Simulation summary

Compound  Space group  Case  Functional  Remark  Result
rubidium hafnium chloride (Rb2HfCl6)  -  (10-11) thin film, thickness ≈ 12 Å, indexed as {111} in the underlying cubic cell, K substituted for the outermost Rb  PBEsol  doubtful: the cells may differ in a second way, such as a distortion that only some of them made, so their differences needn't come from the stated change  calculated smallest direct gap 4.267 eV
SnSi3C  Cm  -  PET-OMAD-S (machine-learned potential)  -  shear modulus (Hill average) 26.39 GPa; Young's modulus (Hill average) 71.75 GPa; Poisson's ratio (Hill average) 0.359; longitudinal speed of sound in a polycrystal 5.429 km/s; transverse speed of sound in a polycrystal 2.543 km/s; elastic Debye temperature 328.3 K
Nb-Pt-Al compound Nb6PtAl  Pm-3  -  N12-SX  -  density of states within about 0.4 eV of the Fermi level 0.866 states/eV per atom
cesium molybdenum telluride (CsMo3Te3)  P63/m  (0001) face, t_film = 11.4 Å  rev-vdW-DF2  -  work function 4.28 eV